Computed values

Within r2SCAN meta-GGA, a sulfur interstitial defect in orthorhombic TiSi$_2$ (titanium disilicide) [Cmcm, no. 63] (another low site, S next to 2 Si and 3 Ti, host Si displaced off the lattice sites, 1.13 Å from the nearest ideal Si site) is found to have a shortest S-Si distance of 2.08 Å and a shortest S-Ti distance of 2.26 Å.
Al on Si's site next to Ga on Si's site in alpha-quartz SiO2 [P3221] (charge -1, spin 1/2, about C1 symmetry, nucleus: Al with 4 O at 1.70 to 1.82 Å, part of the defect, 1.82 Å from the atom with the most spin) was studied in PBEsol on HSE06 geometries, where its quadrupole coupling eQVzz/h of ²⁷Al equals 10.2 MHz and its net spin on the atom (in its Voronoi cell) equals -0.008 electrons.
Vanadium (V, which isn't a vacancy) on Si's site in 3C-SiC [F-43m] (3C polytype, charge 0, spin 1/2, about D2d symmetry, nucleus: V with 4 C at 1.96 Å, part of the defect and with the most spin) was studied in HSE06 hybrid DFT (remark: transition-metal guests' couplings missed their lab check; the orbital term is left out, and may be large), where its isotropic ⁵¹V hyperfine coupling a equals -61.2 MHz and its axial ⁵¹V hyperfine coupling b (A∥ = a + 2b) equals -94.2 MHz.
Within optB86b-vdW on r2SCAN geometries, an antimony-on-silicon substitution in hexagonal TaSi$_2$ (tantalum disilicide) [P6$_2$22, no. 180] (rich limits set by the pure elements or spontaneous vacancies, ignoring other compounds) (remark: not checked against measurements) is found to have a solution energy (Ta-rich, Sb from bulk Sb) of 1.16 eV and a solution energy (Si-rich, Sb from bulk Sb) of 1.84 eV.
Within optB86b-vdW on r2SCAN geometries, Co migration by the vacancy mechanism in Ni2Al3 [P-3m1] (on Ni's site, paired with a vacancy of Ni) (remark: not checked against measurements; activation energies built on it missed their lab check) is found to have a migration barrier (within the (001) plane) of 2.70 eV, a upper bound on the migration barrier (in all three dimensions) of 2.71 eV and a top of the highest hop in which the guest moves (above the lowest guest-vacancy pair) of 2.71 eV.
gaseous LaCp2 (name: bis(cyclopentadienyl)lanthanum) was studied in G0W0@ωB97X-D3(BJ)//ωB97X-D3(BJ) (remark: not checked against measurements), where its binding energy of occupied level 13 (counted from the highest, with levels of like energy grouped) equals 24.1 eV, its binding energy of occupied level 14 (counted from the highest, with levels of like energy grouped) equals 24.4 eV, its binding energy of occupied level 15 (counted from the highest, with levels of like energy grouped) equals 24.5 eV, its binding energy of occupied level 16 (counted from the highest, with levels of like energy grouped) equals 26.4 eV and its binding energy of occupied level 17 (counted from the highest, with levels of like energy grouped) equals 26.9 eV.
The band of the wag of PH2 bonded to Si (one mode per cell) at the reacting site after the step PH3(g) → PH2* + H* (at the two atoms of one dimer (bare Si and bare Si)) on clean 2×1-reconstructed Si$_{0.25}$Ge$_{0.75}$(001) surface (2.5 nm² cell) was studied in DFT (PBEsol) (remark: not checked against measurements; the product may have lower forms), where its infrared intensity (per cell, field normal to the surface) equals 1.3 km/mol.
A C atom (bonded to O and Co, and to Ru of the surface; one of 2 alike) of intact adsorbed dicobalt hexacarbonyl tert-butylacetylene on clean RuAl(110) slab (coverage 1.00 per nm²) was studied in RPBE ΔSCF on r2SCAN+rVV10 geometries (remark: its lab check passed, but had no case like this; partly dissociated, with a bond stretched by over 18%; at best metastable, as a reacted form is lower), where its core-level C 1s binding energy (from the Fermi level, calibrated to one measured line) equals 285.18 eV.
the reaction Ru(hfac)2(CO)2* → Ru(CF3C(O)CC(CF3)O)(hfac)(CO)2* + H* on Ru(0001) precovered with 23.9 B per nm² (1.59 nm² cell, hfac: hexafluoroacetylacetonate) was studied in RPBE//rev-vdW-DF2 (remark: the barrier may be too high, as the path starts above the reactants' lowest state; the search may have missed a lower arrangement of the layer; the clean surface was searched harder than the layer), where its energy of the transition state less that on the clean surface, both relative to the gas equals 0.04 eV.
Pca2₁ Hf$_{0.5}$Zr$_{0.5}$O$_2$ with 3.12% Mg on cation sites, compensated by vacancies on 1.56% of O sites ((001) film at +1% biaxial strain, one quasi-random Zr16Hf15MgO63 cell, uniform polarization reversal with oxygen crossing the cation planes, through Pbcm) was studied in r2SCAN+rVV10 (remark: this method missed its lab check; real films switch at far lower fields), where its intrinsic coercive field from the path's steepest slope (forward) equals 15.5 MV/cm and its intrinsic coercive field from the path's steepest slope (backward) equals 15.5 MV/cm.
F on O's site in amorphous Ga-Zn oxide (Ga:Zn = 2:1) (at an O site originally bonded to Ga at 1.82 Å, Ga at 1.95 Å, Zn at 1.98 Å, Fermi level at the conduction band minimum, against ½F2 and ½O2) was studied in DD-PBE0 (remark: a learned potential made the glass; not checked against measurements; one site in one model; includes a lasting rearrangement of the glass), where its formation energy (charge -1) equals -0.37 eV.
Within r2SCAN meta-GGA, an O atom (bonded to 3 Ga; 3.44 Å from the defect) at an O vacancy (charge 0; the missing O was bonded to 3 Ga; nearest metals Ga at 1.6 Å, Ga at 1.7 Å, Ga at 1.8 Å, Ga at 3.2 Å and Ga at 3.4 Å) in amorphous Ga2O3 (remark: such values missed their lab check; a learned potential made the glass) is found to have a quadrupole coupling C_Q of ¹⁷O of 4.74 MHz and a field-gradient asymmetry η of 0.19.
An O atom (bonded to H and C, and to La of the surface; donating an H bond to O) of intact adsorbed acetylacetone (enol) on bare hexagonal La$_2$O$_3$(0001) surface (coverage 0.83 per nm²) was studied in HSE06 ΔSCF on r2SCAN+rVV10 geometries (remark: not checked against measurements; at best metastable, as a reacted form is lower; a little less sure, as it converged slowly), where its core-level O 1s binding-energy shift (relative to O bonded to H and C in gaseous Hacac) equals -1.95 eV.
Within HSE06 on r2SCAN geometries, hexagonal SiC (4H, P6₃mc) containing 7.6×10²⁰ O atoms/cm³ in place of 1.56% of the Si atoms (periodic array of neutral dopants, site beside 4 C (hexagonal), at the undoped r2SCAN lattice, site symmetry m, no spin-orbit coupling) (remark: not checked against measurements; another form is close in energy, and other methods may prefer it) is found to have a calculated mean energy of the second-lowest minority-spin impurity band in the gap (above the valence band edge) of 3.01 eV, a calculated bottom of the second-lowest minority-spin impurity band in the gap (above the valence band edge) of 2.90 eV, a calculated top of the second-lowest minority-spin impurity band in the gap (above the valence band edge) of 3.19 eV, a filling of the second-lowest minority-spin impurity band in the gap of 0.0 %, a share on O of the second-lowest minority-spin impurity band in the gap of 9 % and a share on O's neighbors of the second-lowest minority-spin impurity band in the gap of 49 %.
Within DFT (PBEsol), a palladium interstitial defect in Si (elemental silicon) (neutral) is found to have a distance from Pd to Si (the 4 nearest Si) of 2.46 Å and a distance from Pd to Si (the 5th to 10th nearest Si) of 2.73 Å.
Within HSE06 hybrid DFT, a magnesium-on-aluminum substitution neighboring a calcium-on-aluminum substitution in corundum (aluminium oxide) (in its lowest form at each charge) (remark: not checked against measurements) is found to have a transition level above valence band (0/-1) of 1.27 eV, a pressure coefficient of the transition level's height above the valence band (0/-1) of -10 meV/GPa and a pressure coefficient of the transition level's depth below the conduction band (0/-1) of 62 meV/GPa.